Calculated properties

We ran LDA on r2SCAN+rVV10 geometries on an unsupported 6-cation-layer HfO₂ (1̄11) slab cleaved from the monoclinic P21/c phase (with 2 H2O taken up on each face, doped with 2 Al for Hf and 1 O vacancy per 44 Å² cell, dopants in the outermost cation layer) (remark: not checked against measurements; includes a lasting rearrangement of the host; sensitive to the arrangement of H) and found that its dopant-induced shift in the vacuum-level step ΔE_vac (dopant side minus far side) is -0.80 eV.
When a Li dopant on a Zr site (Li_Zr) in monoclinic ZrO₂ (charge -1, C1 symmetry, local vibrational mode: the only one, mainly a stretch of O-O) is calculated with HSE06 at r2SCAN's lattice (remark: its lab check passed, but had no case like this), the harmonic vibrational wavenumber is 951 cm⁻¹.
When a surface Hf atom (bonded to 6 O, and to Si of the adsorbate; 1.1 Å below the adsorbate-free surface's top heavy atom) beside the adsorbed product of the step SiCl3* → SiCl2* + Cl* (earlier: Si2Cl6 dissociates at its bond to SiCl3; SiCl3 = trichlorosilyl) on pristine monoclinic HfO₂(1̄11) (coverage 0.76 per nm²) is calculated with r2SCAN ΔSCF on r2SCAN+rVV10 geometries (remark: its lab check passed, but had no case like this; its calibration, in a metal, may not carry over; the product may have lower forms; less sure for a transition metal in a compound), the binding energy Eb of the hafnium 4f7/2 level with respect to the vacuum level of the surface without adsorbates (calibrated to one measured line) is 21.56 eV.
We ran r2SCAN+rVV10 on initially bare TiN(100), after adsorbing 2.8 I per nm² (0.71 nm² cell) and found that its mean Bader charge of added I bonded to 1 Ti is -0.57 e and its average I-Ti distance for added I with 1 bonded Ti neighbors is 2.713 Å.
When substitutional Sb complexed with substitutional In (Sb_Ge–In_Ge) in diamond-cubic Ge (space group No. 227) (in its lowest form at each charge) is calculated with r2SCAN meta-GGA, the V_rel (q = 0) is 22.7 Å^3, the formation energy sensitivity to equibiaxial tensile strain in the (001) plane for the defect with charge 0, ∂E_form/∂ε is -132 meV/%, the rate of change of the formation energy with uniaxial-stress tensile strain along [110], q = 0, lowest value over orientations is -68 meV/% and the strain derivative of the defect formation energy for uniaxial stress along [110] (tensile strain positive), charge state 0, maximum over defect orientations is -61 meV/%.
When the etch step (*Si)2(*SiH)SiH + HCl(g) → (*Si)2SiHCl + *SiH2 (HCl breaking the Si-Si dimer bond; doped with P; P in place of a subsurface Si, two bonds from the site) on hydrogen-passivated Si(100)-2×1 surface with one hydrogen atom on each dimer atom (1.18 nm² cell) is calculated with RPBE//r2SCAN+rVV10 (remark: r2SCAN+rVV10 missed its lab check on barriers; a state is metallic, and so sensitive to the k-mesh; for very heavy doping, and the dopant's effect is uncertain by about 0.1 eV), the Ea (from the adsorbed state) is 1.26 eV.
We ran r2SCAN on HSE06 geometries on H at an interstitial site complexed with a P dopant on a Si site (Hᵢ–P_Si) in zircon-type ZrSiO₄ (charge -1, spin 1/2, about C1 symmetry, nucleus: O with 1 Si at 1.61 Å and 2 Zr at 2.20 to 2.22 Å, 2.22 Å from the atom with the most spin) (remark: this charge is never the stable one) and found that its atomic spin population (Voronoi partitioning) is 0.028 electrons.
When the gas-phase dissociation PCl2(NiPr2)⁻ → PCl2⁻ + NiPr2 is calculated with ωB97M-V//ωB97X-D3(BJ) (remark: not checked against measurements), the D(0 K) is 2.29 eV.
We ran r2SCAN+rVV10 on the band of the bend of NH bonded to three Al (mixed with the Mo-O stretch of O bonded to Mo; the highest in wavenumber of 3 such; one mode per cell) at the reacting site after the step O-H* + MoO2Cl2 → O-MoO2Cl* + HCl on AlN(10-10), with one OH on each top Al and one H on each top N (0.9 nm² cell) (remark: the product may have lower forms) and found that its contribution of the assigned motion to the band is 75 %.
We ran r2SCAN+rVV10 on one He atom in glassy Hf₂Si₂O₅N₂ (at one cell's lowest site, centred 2.75 Å from the nearest atom of the undisturbed glass, closest contact He to O 2.76 Å) (remark: not checked against measurements; a learned potential made the glass) and found that its solution energy (relative to the free gas, negative if bound) is -0.03 eV and its solution-energy zero-point correction ΔE_ZPE is 0.03 eV.
When the conversion of Ru(acac)2(CO)₂* to co-adsorbed Ru(CH₃C(O)CHC(CH₂)O)(acac)(CO)₂* and H* on Ru(101̄5) covered beforehand with 4.1 CH₃ per nm² (1.69 nm² cell, acac: acetylacetonate) is calculated with RPBE//rev-vdW-DF2 (remark: the reactant is unbound in this method, so this means little), the activation barrier relative to the adsorbed reactant is 1.48 eV.
We ran binary-encounter-Bethe (BEB) theory on Hartree-Fock orbitals with an ωB97M-V threshold on gaseous Mo(vtms)(CO)4 (name: tetracarbonyl(vinyltrimethylsilane)molybdenum) (remark: not checked against measurements; a structure keeps a stray imaginary mode) and found that its total electron-impact ionization cross section at 8 eV is 0.121 Å², its total electron-impact ionization cross section at 10 eV is 1.07 Å², its total electron-impact ionization cross section at 12 eV is 2.17 Å², its total electron-impact ionization cross section at 15 eV is 4.30 Å², its total electron-impact ionization cross section at 20 eV is 9.98 Å² and its total electron-impact ionization cross section at 30 eV is 19.9 Å².
We ran RPBE on rescaled r2SCAN geometries on I at an interstitial site (Iᵢ) in TiSi₂ (space group No. 63) (I takes a site of Si and pushes that atom out, under 1 bar each of HI and H2, if no compound forms) (remark: not checked against measurements; the lowest interstitial has a host atom off its site, which may take a high barrier to reach; the small cell strains the interstitial, raising its energy) and found that its log10 of the iodine solubility (atoms per host atom) at 100 °C is -121.6, its log10 of the iodine solubility (atoms per host atom) at 400 °C is -69.9 and its log10 of the iodine solubility (atoms per host atom) at 800 °C is -45.8.
When the reaction CoCp(CO)2 → Co(C5H5)(CO)* + CO* (dissociative adsorption) on bare Re(0001) facet (1.05 nm² cell) is calculated with r2SCAN+rVV10 (remark: not checked against measurements), the adsorption energy prior to reaction, negative for binding is -3.94 eV, the E_rxn (product vs. separated reactants) is -4.17 eV and the product energy referenced to the separated reactants, at the energetically preferred site found is -4.27 eV.
When thermal atomic layer deposition of HfSi on the silicon-terminated HfSi(210) surface (lattice parameters b < c < a) using HfF₄ followed by SiH₃N(CH₃)₂ (doses: 10 Pa for 2 s then 100 Pa for 10 s, with 5 s purges) is calculated with a mean-field microkinetic model on optB88-vdW//rev-vdW-DF2 (worse than guessing on published processes) (remark: this model missed its lab check; saturation is unsure, as dense layers rebuild the surface; no growth of HfSi, with solid Si3N4 favoured; that may be false, as this functional puts deposition too far uphill), the net Hf deposition per ALD cycle at 100 °C is 0.00 atoms/nm² and the net Si deposition per ALD cycle at 100 °C is 0.00 atoms/nm².
We ran LAK on r2SCAN geometries on a Ga atom (bonded to 5 O; 3.23 Å from the defect) at an O vacancy holding one H (charge -1; as H on metal; the missing O was bonded to 1 In and 2 Ga; nearest metals Ga at 1.3 Å, Ga at 1.8 Å, In at 2.4 Å, Ga at 3.1 Å and Ga at 3.6 Å) in amorphous In-Ga-O with In:Ga = 1:5 (remark: such values missed their lab check; a learned potential made the glass; the structure isn't a minimum in HSE06; it may ionize in a larger cell; metals trap two of the electrons, and in HSE06 such forms are almost never as stable as charge +1) and found that its C_Q(⁷¹Ga) is -12.5 MHz.